Calculated properties

CrFe4Rh5 (space group P4/mmm, No. 123) by r2SCAN → average net Bader charge per Cr atom 0.92 e, average net Bader charge per Fe atom 0.68 e, average net Bader charge per Rh atom -0.73 e
CuPdSbSe3 (space group P212121) by r2SCAN → dE_g/dP -29.3 meV/GPa, computed ∂E_g/∂(ln V) 1.13 eV, computed hydrostatic deformation potential of the lowest direct gap (dE/d ln V) 1.38 eV, K 38.6 GPa
Sr2Rh4Sn3As (space group P-4m2, No. 115) by r2SCAN → modulus of the arsenic nuclear quadrupole coupling e²Qq/h 67.2 MHz, highest nuclear quadrupole resonance frequency of arsenic 33.6 MHz
C34H30O8 (space group P-1, No. 2) by r2SCAN+rVV10 → density-of-states mass of conduction electrons 3.3 m₀, conduction-band effective DOS at 300 K 1.5e+20 per cm³, energy difference between the first and second conduction bands 0.35 eV, valence-band hole effective mass 4.0 m₀, m_dh* 7.1 m₀, VB effective density of states at 300 K 4.7e+20 per cm³